| Compound | Space group | Case | Method | Spin polarisation near the Fermi level [%] | Largest spin moment on one atom [μB] |
|---|---|---|---|---|---|
| Ta$_2$Ag$_9$Ni | I4/mmm | I4/mmm-ordered, unlike-pair fraction 67% | DFT-r2SCAN | 27.03 | 1.584 |